First-principles data

formula  space group  case  functional  remark  result  measured
LaPdPb  #187  -  AM05  doubtful  density of states N(E) averaged over approximately E_F ± 0.2 eV 0.442 states/eV per atom; average Fermi velocity 4.776 10⁵ m/s  -
NiAu2  #12  under 8 GPa pressure  HSE06  -  density of states N(E) averaged over approximately E_F ± 0.2 eV 0.252 states/eV per atom; spin polarisation in the vicinity of the Fermi level -18.45 %; maximum spin magnetic moment on a single atom 0.937 Bohr magnetons  -
CoNi2Pd  P4/mmm  -  PBEsol  -  density of states N(E) averaged over approximately E_F ± 0.2 eV 1.119 states/eV per atom; average Fermi velocity 3.059 10⁵ m/s; spin polarisation in the vicinity of the Fermi level -65.68 %; Voigt–Reuss–Hill shear modulus 94.79 GPa; modulus of elasticity (Hill average) 248.8 GPa; second-order elastic constant C11 381.9 GPa  -
Sn3Ga  Pm-3m  -  HISS  -  density of states N(E) averaged over approximately E_F ± 0.2 eV 0.472 states/eV per atom; second-order elastic constant C11 43.83 GPa; second-order elastic constant C12 55.00 GPa; second-order elastic constant C44 9.19 GPa  -
ZrPdSi  #186  -  rSCAN  -  density of states N(E) averaged over approximately E_F ± 0.2 eV 0.255 states/eV per atom  -
Rh8Cu  #139  under 16 GPa pressure  PBEsol  -  density of states N(E) averaged over approximately E_F ± 0.2 eV 1.538 states/eV per atom  -
Pt5Pd2Zn  #139  +2.4% equibiaxial strain in (100)  WC  -  density of states N(E) averaged over approximately E_F ± 0.2 eV 1.024 states/eV per atom  -
USn  #221  -  OFR2  -  density of states N(E) averaged over approximately E_F ± 0.2 eV 1.948 states/eV per atom; average Fermi velocity 1.760 10⁵ m/s; spin polarisation in the vicinity of the Fermi level 71.04 %; maximum spin magnetic moment on a single atom 2.827 Bohr magnetons; total-energy difference E − E_P4/mmm -22.03 meV/atom  -
TaTiSi2  #166  -  PBEsol  -  density of states N(E) averaged over approximately E_F ± 0.2 eV 0.603 states/eV per atom; average Fermi velocity 4.052 10⁵ m/s  -
NiSe2  #164  -  r2SCAN+D3(BJ)  -  density of states N(E) averaged over approximately E_F ± 0.2 eV 0.438 states/eV per atom; average Fermi velocity 4.992 10⁵ m/s  -
VFeCoGa  #216  under uniaxial strain of +0.8% in the [001] direction  r2SCAN  doubtful  density of states N(E) averaged over approximately E_F ± 0.2 eV 0.619 states/eV per atom; average Fermi velocity 2.052 10⁵ m/s; spin polarisation in the vicinity of the Fermi level 56.52 %; maximum spin magnetic moment on a single atom 1.148 Bohr magnetons; E_strain 0.284 meV/atom; uniaxial stress (+ tensile, − compressive) 0.876 GPa  -
TbCuAs2  #129  +1.5% biaxial strain in (001), no Poisson relaxation  PBEsol  -  density of states N(E) averaged over approximately E_F ± 0.2 eV 1.967 states/eV per atom; spin polarisation in the vicinity of the Fermi level -84.22 %; maximum spin magnetic moment on a single atom 5.911 Bohr magnetons; E_strain 6.051 meV/atom; average in-plane normal stress (+ tensile, − compressive) 3.312 GPa  -
V2P  #140  -  rev-vdW-DF2  -  density of states N(E) averaged over approximately E_F ± 0.2 eV 1.005 states/eV per atom  -
Cd2PbSiAs4  #121  -  MS0  -  density of states N(E) averaged over approximately E_F ± 0.2 eV 0.170 states/eV per atom  -
AgCuCoSn  #47  -  optB88-vdW  -  density of states N(E) averaged over approximately E_F ± 0.2 eV 0.730 states/eV per atom; average Fermi velocity 3.318 10⁵ m/s  -
Hf2NbSb  Ama2  -  PBEsol  -  density of states N(E) averaged over approximately E_F ± 0.2 eV 1.159 states/eV per atom  -
BaScTi2O6  #123  constrained to the BaLaTi2O6 lattice  rSCAN  -  density of states N(E) averaged over approximately E_F ± 0.2 eV 0.443 states/eV per atom  -
La2Pd4GaAl3  #115  -  HSE06  -  density of states N(E) averaged over approximately E_F ± 0.2 eV 0.476 states/eV per atom  -
MnS2  #164  +3.6% equibiaxial strain in (0001)  rev-vdW-DF2+SOC  -  density of states N(E) averaged over approximately E_F ± 0.2 eV 0.483 states/eV per atom; maximum spin magnetic moment on a single atom 2.870 Bohr magnetons; maximum magnitude of the site-projected orbital moment 0.002 Bohr magnetons  unstrained MnS2 (Pa-3): ordered moment = 5 μB (for Mn, 4.2 K)
rock-salt InP  Fm-3m  -1.5% biaxial strain in the (001) plane, other dimensions held  r2SCAN-L  -  density of states N(E) averaged over approximately E_F ± 0.2 eV 0.520 states/eV per atom; average Fermi velocity 6.595 10⁵ m/s; E_strain 5.937 meV/atom; average in-plane normal stress (+ tensile, − compressive) -3.196 GPa  -
AlCoF6  #148  -  r2SCAN  doubtful: the average over energy may be far from the value at the Fermi level itself, and can even change the other way  density of states N(E) averaged over approximately E_F ± 0.2 eV 0.643 states/eV per atom  -
Al3B2N3As2  R3m  -  HSE06  -  density of states N(E) averaged over approximately E_F ± 0.2 eV 0.102 states/eV per atom  -
Ni2S3  R-3  on the lattice of Ni2Se3  HSE06  -  density of states N(E) averaged over approximately E_F ± 0.2 eV 0.470 states/eV per atom  -
NbNi2Al3  #123  -  r2SCAN  -  density of states N(E) averaged over approximately E_F ± 0.2 eV 0.391 states/eV per atom; Voigt–Reuss–Hill shear modulus 86.23 GPa; modulus of elasticity (Hill average) 221.2 GPa; second-order elastic constant C11 266.6 GPa; second-order elastic constant C12 108.6 GPa; second-order elastic constant C13 138.9 GPa  -